Hg4 Pb1 S5 (I-4m2); PET-OMat-S (machine-learned potential); formation energy -0.16 eV per atom
Ca2 Mg1 Ru2 (Immm); BEEF-vdW; formation energy 0.02 eV per atom
Fe7 Ni1 (Pmmm); PET-OMat-S (machine-learned potential); formation energy 0.01 eV per atom
ordered Ge0.5Sn0.5PbC (I-4m2); OFR2 (remark: doubtful: it includes the strain energy of another functional's geometry); formation energy 0.90 eV per atom
CaZnSSe (P63mc); DFT-r2SCAN; formation energy -1.43 eV per atom
Mo1 Pt2 Te6 (C2/m); r²SCAN+rVV10; formation energy -0.29 eV per atom
Ba5As2OSe (P4/mmm); MACE-MPA-0 (machine-learned potential); formation energy -1.58 eV per atom
Ag1 Nb6 Pd3 (Amm2); r²SCAN+SOC; formation energy -0.17 eV per atom
ordered In0.875Ga0.125P0.25As0.75 (Pmm2); PET-MAD-S 1.6 (machine-learned potential); formation energy -0.38 eV per atom
Al4 Cd1 P4 S1 (R3m); DFT-PBEsol; formation energy -0.59 eV per atom
F6 Tl1 U1 (R-3); DFT-PBEsol; formation energy -3.10 eV per atom
AuBiO2 (P63/mmc); DFT-HSE06; formation energy -0.65 eV per atom
C1 N4 Ta3 V2 (P3m1); rVV10; formation energy -0.92 eV per atom
Au1 Rh2 Y3 (P4/mmm); DFT-HSE06; formation energy -0.98 eV per atom
Ag1 F4 Y1 (P4/mmm); vdW-DF-C09 (remark: doubtful: it includes the strain energy of another functional's geometry); formation energy -3.26 eV per atom
Fe1 H6 Mg2 (Fm-3m); DFT-r2SCAN; formation energy -0.32 eV per atom; vs expt.: formation enthalpy = -232.2 kJ/mol